Simulation summary

Calculations on the reaction HfCl4 → HfCl3* + Cl* (dissociative adsorption) on bare bixbyite In2O3(111) (slab model with a 1.78 nm² lateral cell) with r2SCAN+rVV10 (remark: not checked against measurements) yield a reaction energy (from the separated reactants to the product, at the best site found) of -3.58 eV.
With optB88-vdW//rev-vdW-DF2, we obtain for Al(CH3)F2* on Al-terminated Al3Ta(110) (remark: the same calculation in rev-vdW-DF2 missed its lab check) an adsorption energy (negative if bound) of -2.10 eV and a formation energy (against Al(s), CH4(g), HF(g) and H2(g)) of -4.45 eV.
Calculations on the surface reaction CH2_ads → CH_ads + H_ads on CoSi(100), Co/Si termination with rev-vdW-DF2 (remark: not checked against measurements) yield a reaction energy (each species adsorbed separately) of 0.20 eV.
Calculations on gaseous Rh(CO)(PMe3) (name: carbonyl(trimethylphosphine)rhodium) with B2GP-PLYP-D3(BJ)//ωB97X-D3(BJ) (remark: not checked against measurements) yield a vertical ionization energy of 6.95 eV, an adiabatic ionization energy of 6.12 eV, a vertical electron affinity of 1.12 eV, an adiabatic electron affinity of 1.53 eV and an anion vertical detachment energy of 2.12 eV.